Crystal & Space group & Case & Method & Shortest As–O bond length, q = +7 [angstrom] & Displacement of As from the lattice site in charge state +7 [angstrom] \\
\hline
rutile SnO2 & P42/mnm & As on O's site & DD-RSH-CAM & 1.76 & 2.23 \\